DFT results

unmodified copper (100), ordered monolayer of the thiol C10H5F17S (R-SH → RS* + ½ H2, R = 1H,1H,2H,2H-perfluorodecyl) by r²SCAN+rVV10 on rev-vdW-DF2 geometries (remark: this kind of calculation missed its lab check; without the metal adatoms that real thiolates bind) -> packing density with the lowest energy per molecule (out of 2.25, 2.63 and 3.16) 2.63 molecules/nm²